Zn2Sn2As3Sb in C2, point defect Hg_Zn, 1 of 8 replaced
functional: r2SCAN
substitution energy: 0.85 eV

NiPt2I9 in P321
functional: OFR2
magnetic moment: 0.09 μB per atom

ordered Hf0.25Ti0.75C in Cmce
functional: r2SCAN
formation energy: -0.57 eV per atom

LuSi2TaO8 in I-4m2, neutral O vacancy (site 1 of 2), 36-atom cell
functional: HSE06
largest shift of a host atom: 0.173 Å

Hf3N in P6322
functional: PBEsol
volume: 16.9 Å³ per atom

Y5Si3 in P63/mcm, Hf substituting for Y (8-fold site), 1 in 20
functional: HSE06
remark: doubtful: it includes the strain energy of another functional's geometry
substitution energy: 0.57 eV

KInH in R-3m
functional: WC
calculated gap between filled and empty levels: 0.000 eV

BaMn2As2O in P4/mmm, neutral point defect V_As, 24-atom simulation cell, with respect to the elemental phases
functional: r2SCAN
remark: doubtful: it includes the strain energy of another functional's geometry
formation energy: 0.68 eV

AgAt (silver astatide) in F-43m, (110) facet, 14.1-Å-thick slab
functional: r2SCAN
remark: doubtful: the cells may differ in a second way, such as a distortion that only some of them made, so their differences needn't come from the stated change
ionization energy: 5.77 eV

Ti3VC2P2 in P3m1, neutral point defect v_C (next to 6 Ti), 32-atom simulation cell
functional: SCAN+rVV10
density of states within about 0.4 eV of the Fermi level: 0.441 states/eV per atom

Mg6S5Se in C2/m, (010) facet, 16.6-Å-thick slab
functional: HSE12s
calculated band gap: 2.65 eV

BaMgAu2Ga in I-4m2
functional: HSE06
calculated band gap: 0.00 eV

Ti5RhPd4 in P4/mmm
functional: PET-OMat-S (machine-learned potential)
shear modulus (Hill average): 48.78 GPa
Young's modulus (Hill average): 132.1 GPa
elastic constant C11: 203.0 GPa
elastic constant C12: 110.7 GPa
elastic constant C13: 125.8 GPa
elastic constant C33: 234.1 GPa

BaIrSbO6 in P312, (11-20) facet, 5.3-Å-thick slab
functional: HSE06
electron affinity: 4.13 eV

MgZr6Sn in P-6m2, neutral Sn interstitial, 24-atom cell, from the pure elements
functional: HSE06
remark: doubtful: it includes the strain energy of another functional's geometry
formation energy: 2.74 eV

Pt3Zn2 in R-3m
functional: PBEsol
remark: without LO-TO splitting
highest zone-center phonon: 240 cm⁻¹